First-principles data

Q: What does r2SCAN give for Ba2EuB6O12 (space group R-3)?
A: The effective mass of electrons is 0.57 m_0.